Computed values

[harmonic transition-state theory on optB88-vdW//rev-vdW-DF2] reaction SiCl2SiCl3* → SiCl3* + SiCl2* on Si-terminated tetragonal MoSi2(112) precovered with 7.3 N per nm², in-plane cell area 1.24 nm² (remark: the same calculation in rev-vdW-DF2 missed its lab check on clean surfaces' barriers; the surface itself rearranges; the layer rearranges into a lower form than its reference; the layer has a lower arrangement that the search missed; may include a further rebuilding of the surface; a lower path, on which other bonds change too, may exist): log10 of the reverse reaction rate per site in s⁻¹ at unit coverages and 300 °C = -0.9
[harmonic transition-state theory on r2SCAN+rVV10//rev-vdW-DF2] O-transfer step from adsorbed MoO2I2 to the Mo(111) surface, MoO2I2* → MoOI2* + O* (remark: the same calculation in rev-vdW-DF2 missed its lab check on barriers; a bond is so stretched that an adsorbate may be little more than its pieces; a lower minimum than the products' lies just after the saddle; it probably has a faster way to split): log10 of the reverse reaction rate per site in s⁻¹ at unit coverages and 300 °C = 7.7
[harmonic transition-state theory on RPBE//rev-vdW-DF2] breakdown of Ru(PF2)(PF3) already adsorbed on ruthenium (0001) into Ru(PF3)* and PF2* (remark: a bond is so stretched that an adsorbate may be little more than its pieces; a ligand is bound by another atom than usual): log10 of the reverse reaction rate per site in s⁻¹ at unit coverages and 300 °C = 7.0
[harmonic transition-state theory on rev-vdW-DF2] surface reaction NH3(ads) + F(ads) → NH2(ads) + HF(ads) on Mo/N-terminated β-Mo2N(001) (remark: this method missed its lab check on barriers): log10 of the reverse reaction rate per site in s⁻¹ at unit coverages and 300 °C = 11.5
[harmonic transition-state theory on optB88-vdW//rev-vdW-DF2] the reaction HCl* → Cl* + H* on Si-terminated C54-TiSi2(111) precovered with 7.3 Cl per nm², 1.36 nm² cell (remark: the same calculation in rev-vdW-DF2 missed its lab check on clean surfaces' barriers; the surface itself rearranges; an adsorbed state may be short-lived; the layer has a lower arrangement that the search missed; counts from the reactant's rearranged layer; the top may be too high, as its layer is in a higher form than the reactant's; may include a further rebuilding of the surface): log10 of the reverse reaction rate per site in s⁻¹ at unit coverages and 300 °C = 1.4
[harmonic transition-state theory on rev-vdW-DF2] reaction hfac* + HI* → Hhfac* + I* on Rh(111), Hhfac: hexafluoroacetylacetone (enol), hfac: hexafluoroacetylacetonate (remark: this method missed its lab check on barriers): log10 of the reverse reaction rate per site in s⁻¹ at unit coverages and 300 °C = -1.7
[harmonic transition-state theory on r2SCAN+rVV10//rev-vdW-DF2] reaction Al(C2H5)3I* + Cu* → Al(C2H5)2I* + Cu(C2H5)* on Al-terminated θ-CuAl2(001) (remark: the same calculation in rev-vdW-DF2 missed its lab check on barriers; the saddle is only one stage's, and another may be higher; DFT didn't follow the whole path; further bonds break past the saddle): log10 of the reverse reaction rate per site in s⁻¹ at unit coverages and 300 °C = 1.6